Formula	Case	Method	Remark	CBM depth below vacuum [eV]
SbGaSe2S	sheet, two layers, turned 180°, Se over S	LDA	doubtful	4.95